DFT results

formula & system & method & remark & vertical level above valence band of 4H-SiC (charge -1 to -2) [eV] & relaxation energy after the vertical transition (charge -1 to -2) [eV] & vertical level above valence band of 4H-SiC (charge -2 to -1) [eV] & relaxation energy after the vertical transition (charge -2 to -1) [eV] & mass-weighted displacement ΔQ between the charge states (-1/-2) [amu^½ Å] \\
\hline
Si vacancy near the SiO$_{2}$/4H-SiC interface on the polar faces (model 3) & SiO$_{2}$ on Si-face 4H-SiC(0001), interface 1, 5.8 Å deep in the 4H-SiC, site with 4 C neighbours & HSE06 & one site in one model; this method missed its lab check & 2.88 & 0.38 & 2.13 & 0.37 & 1.0 \\